DFT results

W2Si3Ge [Amm2] was studied in PBEsol, where its atomic volume equals 13.8 Å³/atom.
Within PBE+D3(BJ), SnZrAs2I2 [P2/m, #10] (+3% biaxial strain in the (100) plane) is found to have a d$_{max}$ from Zr to its first coordination shell of 2.925 Å and a strain component in the direction normal to (100) of -3.984 %.